DFT results

Be2 Cd1 Hg1 Se4 [I-4] | PBEsol | C13 50.78 GPa | C33 80.39 GPa | C44 37.29 GPa | ν (Hill average) 0.304 | polycrystalline P-wave velocity 4.076 km/s | polycrystalline transverse sound velocity 2.162 km/s
Au1 Rh1 Ti1 [C2/c], lattice fixed to that of TiRhCu | PBEsol (remark: without LO-TO splitting) | highest optical phonon frequency at Γ 302 cm^-1